Calculated properties

When Br on O's site in monoclinic HfO2 [P21/c] (on the 4e site with 3 Hf + 1 O neighbours at a mean 2.19 Å) is calculated with r2SCAN meta-GGA (remark: this charge state isn't settled), the Br–Hf nearest-neighbour bond length for charge 0 is 2.48 Å and the Br off-site displacement, q = 0 is 0.76 Å.
We ran DD-RSH-CAM on a bromine dopant on an oxygen site (Br_O) in ordered Hf0.5Zr0.5O2 [P-1, No. 2] (chemically ordered alloy, 2i lattice site, neighbour shell of 1 Hf, 2 Zr and 1 O with mean radius 2.20 Å) and found that its Br–Hf nearest-neighbour bond length for charge +1 is 2.50 Å, its Br off-site displacement, q = +1 is 0.84 Å, its Br–Zr nearest-neighbour bond length for charge 0 is 2.49 Å, its Br off-site displacement, q = 0 is 0.87 Å, its Br–Hf nearest-neighbour bond length for charge -1 is 2.47 Å and its Br off-site displacement, q = -1 is 1.16 Å.